[r2SCAN-D4//ωB97X-D3(BJ)] gas-phase electron-impact dissociative ionization e + AlBrI2 → AlI2⁺ + Br + 2e (remark: not checked against measurements): thermochemical threshold energy at 0 K = 11.35 eV
[ωB97M-V//ωB97X-D3(BJ)] the gas-phase dissociative ionization e⁻ + WF5(NH2) → WF4(NH2)⁺ + F + 2 e⁻ (remark: not checked against measurements): thermochemical threshold energy at 0 K = 12.86 eV
[B2GP-PLYP-D3(BJ)//ωB97X-D3(BJ)] reaction HfH2F(g) + e⁻ → HfHF⁺(g) + H⁻(g) + e⁻ (remark: not checked against measurements; a structure keeps a stray imaginary mode): thermochemical threshold energy at 0 K = 9.78 eV
[B2GP-PLYP-D3(BJ)//ωB97X-D3(BJ)] CoCl⁻ formation through loss of neutral NH2 in DEA to gaseous CoCl(NH2) (remark: not checked against measurements; an electronic state is unsure): thermochemical threshold energy at 0 K = 2.05 eV
[B2GP-PLYP-D3(BJ)//ωB97X-D3(BJ)] gas-phase dissociative electron attachment e⁻ + SnCl3(NHtBu) → SnCl2(NHtBu)⁻ + Cl (remark: not checked against measurements): thermochemical threshold energy at 0 K = 0.17 eV
[r2SCAN-D4//ωB97X-D3(BJ)] reaction Se(SiH3)Cl(g) + e⁻ → Se(SiH3)⁺(g) + Cl⁻(g) + e⁻ (remark: not checked against measurements): thermochemical threshold energy at 0 K = 8.09 eV
[B2GP-PLYP-D3(BJ)//ωB97X-D3(BJ)] gas-phase dissociative electron attachment e⁻ + B(vinyl)2 → B(vinyl) + C2H3⁻ (remark: not checked against measurements; spin-contaminated): thermochemical threshold energy at 0 K = 3.48 eV
[CCSD(T)//ωB97X-D3(BJ)] dissociative attachment of a free electron to IrS3 (gas phase, products IrS2⁻ and S) (remark: not checked against measurements; some of this molecule's thresholds have a large triples correction): thermochemical threshold energy at 0 K = 0.53 eV
[ωB97M-V//ωB97X-D3(BJ)] dissociative (e,2e) reaction of gas-phase SiH2FBr leading to neutral SiHFBr and the H⁺ ion (remark: not checked against measurements): thermochemical threshold energy at 0 K = 17.41 eV
[r2SCAN-D4//ωB97X-D3(BJ)] the gas-phase dissociative ionization e⁻ + RhH3 → RhH2 + H⁺ + 2 e⁻ (remark: not checked against measurements): thermochemical threshold energy at 0 K = 16.53 eV
[CCSD(T)//ωB97X-D3(BJ)] dissociative attachment of a free electron to Si(CF3)Cl3 (gas phase, products Si(CF3)Cl2⁻ and Cl) (remark: not checked against measurements): thermochemical threshold energy at 0 K = 1.66 eV
[B2GP-PLYP-D3(BJ)//ωB97X-D3(BJ)] gas-phase dissociative electron attachment e⁻ + Zr(MeCp)(OMe) → Zr(MeCp) + OCH3⁻ (remark: not checked against measurements; a ground state's spin is unsure; an electronic state is unsure): thermochemical threshold energy at 0 K = 4.03 eV
[B2GP-PLYP-D3(BJ)//ωB97X-D3(BJ)] gas-phase dissociative attachment (e + NHBr2 → H + NBr2⁻, anion made up of weakly associated fragments) (remark: not checked against measurements): thermochemical threshold energy at 0 K = 1.12 eV
[B2GP-PLYP-D3(BJ)//ωB97X-D3(BJ)] gas-phase reaction e + LiBr → Br⁺ + Li + 2e (remark: not checked against measurements): thermochemical threshold energy at 0 K = 15.80 eV
[r2SCAN-D4//ωB97X-D3(BJ)] dissociative electron capture by BaF to give Ba + F⁻ in the gas phase (remark: not checked against measurements): thermochemical threshold energy at 0 K = 3.07 eV
[B2GP-PLYP-D3(BJ)//ωB97X-D3(BJ)] dissociative attachment of a free electron to NbF5 (gas phase, products NbF4⁻ and F) (remark: not checked against measurements): thermochemical threshold energy at 0 K = 3.72 eV
[ωB97M-V//ωB97X-D3(BJ)] gas-phase ion-pair formation e⁻ + GeH2(iBu) → GeH(iBu)⁺ + H⁻ + e⁻ (remark: not checked against measurements): thermochemical threshold energy at 0 K = 9.42 eV
[ωB97M-V//ωB97X-D3(BJ)] gas-phase dissociative ionization e⁻ + Mo(EtCp)H2 → MoH2 + EtCp⁺ + 2 e⁻ (remark: not checked against measurements; a ground state's spin is unsure): thermochemical threshold energy at 0 K = 11.42 eV
[B2GP-PLYP-D3(BJ)//ωB97X-D3(BJ)] the gas-phase dissociative ionization e⁻ + WF3Cl → WF2Cl + F⁺ + 2 e⁻ (remark: not checked against measurements; a ground state's spin is unsure): thermochemical threshold energy at 0 K = 22.55 eV
[r2SCAN-D4//ωB97X-D3(BJ)] ionizing electron–GeCl2(OH)2 collision in the gas phase that yields the GeCl2(OH) cation, a neutral OH fragment and 2 free electrons (remark: not checked against measurements): thermochemical threshold energy at 0 K = 12.40 eV
[ωB97M-V//ωB97X-D3(BJ)] Ta(OH)3⁻ formation through loss of neutral OH in DEA to gaseous Ta(OH)4 (remark: not checked against measurements): thermochemical threshold energy at 0 K = 4.48 eV
[B2GP-PLYP-D3(BJ)//ωB97X-D3(BJ)] gas-phase dissociative electron attachment e⁻ + AlMe2(CH2Ph) → AlMe(CH2Ph) + CH3⁻ (remark: not checked against measurements): thermochemical threshold energy at 0 K = 3.50 eV
[PBE0-D3(BJ)//ωB97X-D3(BJ)] gas-phase electron-impact dissociative ionization e + GeClBr2 → GeClBr⁺ + Br + 2e (remark: not checked against measurements): thermochemical threshold energy at 0 K = 11.33 eV
[CCSD(T)//ωB97X-D3(BJ)] the gas-phase ion-pair formation e⁻ + Rh(SiH3)(CO) → Rh(SiH3)⁻ + CO⁺ + e⁻ (remark: not checked against measurements; some of this molecule's thresholds have a large triples correction): thermochemical threshold energy at 0 K = 14.69 eV
[ωB97M-V//ωB97X-D3(BJ)] the gas-phase dissociative electron attachment e⁻ + MoO2(OiPr) → MoO2 + OiPr⁻ (remark: not checked against measurements): thermochemical threshold energy at 0 K = 2.79 eV
[ωB97M-V//ωB97X-D3(BJ)] dissociative attachment of a free electron to NbF4 (gas phase, products NbF3⁻ and F) (remark: not checked against measurements; a ground state's spin is unsure): thermochemical threshold energy at 0 K = 4.63 eV
[ωB97M-V//ωB97X-D3(BJ)] gas-phase ion-pair production with cation rearrangement (e⁻ + Rh(O2CH)3 → Rh(O2CH)2⁻ + O2CH⁺ + e⁻) (remark: not checked against measurements): thermochemical threshold energy at 0 K = 8.38 eV
[ωB97M-V//ωB97X-D3(BJ)] gas-phase dissociative electron attachment e⁻ + SiH2(OMe)2 → SiH(OMe)2 + H⁻ (remark: not checked against measurements): thermochemical threshold energy at 0 K = 3.29 eV
[PBE0-D3(BJ)//ωB97X-D3(BJ)] OAc⁻ formation via the gas-phase ion-pair process In(OAc) + e → OAc⁻ + In⁺ + e (remark: not checked against measurements): thermochemical threshold energy at 0 K = 6.97 eV
[ωB97M-V//ωB97X-D3(BJ)] dissociative (e,2e) reaction of gas-phase CrS3 leading to neutral CrS2 and the S⁺ ion (remark: not checked against measurements; unsure, as CCSD(T) disagrees; spin-contaminated): thermochemical threshold energy at 0 K = 13.22 eV
[B2GP-PLYP-D3(BJ)//ωB97X-D3(BJ)] reaction VF5(g) + e⁻ → VF4⁺(g) + F⁻(g) + e⁻ (remark: not checked against measurements): thermochemical threshold energy at 0 K = 9.69 eV
[CCSD(T)//ωB97X-D3(BJ)] the gas-phase dissociative ionization e⁻ + Zn(NEt2) → Zn⁺ + NEt2 + 2 e⁻ (remark: not checked against measurements): thermochemical threshold energy at 0 K = 10.02 eV